Simulation summary

With r2SCAN-L, we obtain for chalcopyrite AgAlS2 a theoretical widest gap in the density of states around E_F of 2.245 eV and a theoretical ε(lowest unoccupied) − ε(highest occupied) of 2.245 eV. In the lab, AgAlS2 (I-42d) shows a band gap of 3.13 eV (chalcopyrite).